With r2SCAN+rVV10, we obtain for the reaction [C2H5O]* + MoO2Cl2 → Cl* + [C2H5O]MoO2Cl* at a full inhibitor layer of ethanol (bound by EtOH → C2H5O* + ½ H2; 6.7 per nm²), less one molecule per cell, on bare W(110) (1.48 nm² cell) (remark: not checked against measurements; the reference layer relaxed to a lower form; the top may be a constrained point on the way into the layer) an energy of the transition state with respect to the separated reactants of -0.73 eV.
Calculations on the reaction MoCl5 → MoCl4* + Cl* at a full inhibitor layer of aniline (bound by aniline → C6H6N* + ½ H2; 3.7 per nm²), less one molecule per cell, on clean Cu(110) (1.08 nm² cell) with r2SCAN+rVV10 (remark: not checked against measurements; other bonds change too; the inhibitors move aside, over an unknown barrier) yield an energy of the transition state with respect to the separated reactants of -3.71 eV, a transition-state energy relative to the adsorbed state of 0.17 eV, a TS energy on the inhibited surface relative to that on the uninhibited surface, each at its best site of 1.21 eV and a reaction energy to the adsorbed products, relative to the separated reactants of -3.96 eV.
Calculations on the reaction O-H* + Mo(MeCp)(CO)2(NO) → O-Mo(CO)2(NO)* + MeCpH (Mo(MeCp)(CO)2(NO) = dicarbonyl(methylcyclopentadienyl)(nitrosyl)molybdenum) at a full inhibitor layer of (dimethylamino)trimethylsilane (bound by SiMe3(NMe2) + H* → SiC3H9* + C2H7N; 2.8 per nm²), less one molecule per cell, on amorphous SiO2 with 4.1 OH/nm² (1.45 nm² cell) with ωB97M-V//r2SCAN+rVV10 (remark: not checked against measurements; from a constrained structure, not a true saddle; one patch of a glass that a learned potential made; the slab has a lower form) yield an energy of the transition state with respect to the separated reactants of 0.50 eV, a transition-state energy relative to the adsorbed state of 1.29 eV and a TS energy on the inhibited surface relative to that on the uninhibited surface, each at its best site of -0.23 eV.
Calculations on the reaction [C4H9S]* + ZrCp(NMe2)3 → NMe2* + [C4H9S]Zr(C5H5)(NMe2)2 (ZrCp(NMe2)3 = (cyclopentadienyl)tris(dimethylamido)zirconium) at a full inhibitor layer of butanethiol (bound by BuSH → C4H9S* + ½ H2; 5.6 per nm²) on TiN (100), bare (1.78 nm² cell) with rev-vdW-DF2//r2SCAN+rVV10 (remark: not checked against measurements; a structure isn't fully relaxed; from a constrained structure, not a true saddle; the reference layer relaxed to a lower form) yield an energy of the transition state with respect to the separated reactants of 7.33 eV and a transition-state energy relative to the adsorbed state of 7.82 eV.
With HSE06-D3(BJ)//r2SCAN+rVV10, we obtain for the reaction Ru(tmm)(CO)3 → Ru(tmm)(CO)2* + CO (Ru(tmm)(CO)3 = tricarbonyl(trimethylenemethane)ruthenium) at a full inhibitor layer of aniline (bound by aniline → aniline*; 3.3 per nm²), less one molecule per cell, on amorphous HfO2 with a surface F density of 6.7 nm⁻² (1.19 nm² cell) (remark: not checked against measurements; one patch of a glass that a learned potential made; the slab has a lower form) an energy of the transition state with respect to the separated reactants of 1.16 eV, a transition-state energy relative to the adsorbed state of 1.95 eV, a TS energy on the inhibited surface relative to that on the uninhibited surface, each at its best site of 0.38 eV, a reaction energy to the adsorbed products, relative to the separated reactants of 0.77 eV and a reaction energy from the separated reactants to the separated products of 1.11 eV.
Calculations on the reaction HfCp(NMe2)3 → Hf(C5H5)(NMe2)2* + NMe2* (HfCp(NMe2)3 = (cyclopentadienyl)tris(dimethylamido)hafnium) on Ru(0001), with a quarter layer of O in hcp hollows (2×2) (1.01 nm² cell) with rev-vdW-DF2//r2SCAN+rVV10 (remark: r2SCAN+rVV10 missed its lab check on barriers; crowded by its periodic images) yield an energy of the transition state with respect to the separated reactants of -1.62 eV.
Calculations on the reaction O-H* + Ru(EtCp)2 → O-Ru(EtCp)* + EtCpH (Ru(EtCp)2 = bis(ethylcyclopentadienyl)ruthenium) at a full inhibitor layer of bis(dimethylamino)dimethylsilane (bound by SiMe2(NMe2)2 + H* → SiC4H12N* + C2H7N; 1.9 per nm²), less one molecule per cell, on model Ru native oxide: disordered RuO2 overlayer on Ru(0001), 3.8 OH per nm² (1.57 nm² cell) with optB88-vdW//r2SCAN+rVV10 (remark: not checked against measurements; its electronic state is in doubt; one patch of a glass that a learned potential made) yield an energy of the transition state with respect to the separated reactants of 0.38 eV, a transition-state energy relative to the adsorbed state of 1.57 eV, a TS energy on the inhibited surface relative to that on the uninhibited surface, each at its best site of 0.29 eV, a reaction energy to the adsorbed products, relative to the separated reactants of 0.02 eV and a reaction energy from the separated reactants to the separated products of 0.24 eV.
With optB88-vdW//r2SCAN+rVV10, we obtain for the reaction [C8H17O3P]H* + Hf(NMe2)4 → [C8H17O3P]Hf(NMe2)3* + HNMe2 (Hf(NMe2)4 = tetrakis(dimethylamido)hafnium) at a full inhibitor layer of octylphosphonic acid (bound by OctPO3H2 + NH2* → PC8H18O3* + NH3; 4.3 per nm²) on NH2/NH-terminated amorphous Si3N4 (4.3 NH2/nm², 4.3 NH/nm²) (1.16 nm² cell) (remark: not checked against measurements; from a constrained structure, not a true saddle; its edge-sharing tetrahedra may be unusually reactive; one patch of a glass that a learned potential made; the slab has a lower form) an energy of the transition state with respect to the separated reactants of 3.65 eV and a transition-state energy relative to the adsorbed state of 4.51 eV.
With HSE06-D3(BJ)//r2SCAN+rVV10, we obtain for the reaction MoCl5 → MoCl4* + Cl* on amorphous Al2O3 with 7.2 F per nm² (1.11 nm² cell) (remark: r2SCAN+rVV10 missed its lab check on barriers; one patch of a glass that a learned potential made; the saddle may be that of another motion; the slab has a lower form) an energy of the transition state with respect to the separated reactants of -0.48 eV.
With HSE06-D3(BJ)//r2SCAN+rVV10, we obtain for the reaction [C5H7O2]* + MoO2Cl2 → Cl* + [C5H7O2]MoO2Cl* at a full inhibitor layer of acetylacetone (enol) (bound by Hacac + OH* → C5H7O2* + H2O; 2.8 per nm²), less one molecule per cell, on Co native oxide surface model: wurtzite CoO(0001), 5.7 OH/nm², all bridging (1.40 nm² cell) (remark: not checked against measurements) an energy of the transition state with respect to the separated reactants of -1.75 eV and a reaction energy to the adsorbed products, relative to the separated reactants of -2.19 eV.
With r2SCAN+rVV10, we obtain for the reaction Ru(EtCp)(dmpd) → RuC14H20* (in which its Ru-C bond parts; Ru(EtCp)(dmpd) = (2,4-dimethylpentadienyl)(ethylcyclopentadienyl)ruthenium) on amorphous MoO3 slab with a surface OH density of 4.1 per nm², modeling the native oxide on molybdenum (1.46 nm² cell) (remark: this method missed its lab check on barriers; a spin crossing wasn't calculated; an approximate top, which may be no true saddle; its electronic state is in doubt; one patch of a glass that a learned potential made; the path was followed in a higher electronic state) an energy of the transition state with respect to the separated reactants of -0.92 eV.